Calculations on diffusion of the pair of substitutional O and a vacancy on N sites along the (10-12) twin boundary in WC-type TaN with RPBE (remark: not checked against measurements; not relaxed in its magnetic state) yield a defect formation energy at the boundary minus that of the same defect in bulk TaN of -2.82 eV.